Computed values

We ran GLLB-SC on HfNH(110) surface [#216] (5.2 Å film) and found that its calculated electronic band gap is 3.00 eV.
When the (100) surface of Rb2MnHgCl6 [Fm-3m] (10.8 Å film) is calculated with r2SCAN (remark: not the ground state), the ionization energy is 5.73 eV.
When MgTiO₃(100) surface [#2] (20.1 Å film) is calculated with MACE-MPA-0 (machine-learned potential), the surface formation energy is 0.86 J/m^2.
We ran r2SCAN on NiAuIn₂ [#164] and found that its volume is 19.7 Å³ per atom.
We ran MS1 on the Bi(Te) defect (4-fold site) in BaMgTe₂O₇ [#40] (1 in 12) and found that its calculated maximum gap around the Fermi energy is 2.228 eV and its calculated energy separation between the highest filled and lowest empty states is 0.473 eV.
When MgCdZn₂Te₄(11-20) surface [#156] (6.6 Å film) is calculated with LDA (remark: doubtful: it includes the strain energy of another functional's geometry), the surface formation energy is 0.41 J/m^2.
We ran HSE06 on Ge substituting for B in LiBC4N4 [P-43m] (1 in 4) (remark: doubtful: the run may have ended in a false, metastable or unconverged electronic or spin state) and found that its calculated maximum gap around the Fermi energy is 6.750 eV and its calculated energy separation between the highest filled and lowest empty states is 0.272 eV.
When Zr₄SnPN₂(11-20) surface [#187] (6.7 Å film) is calculated with HSE06, the electron work function is 3.41 eV.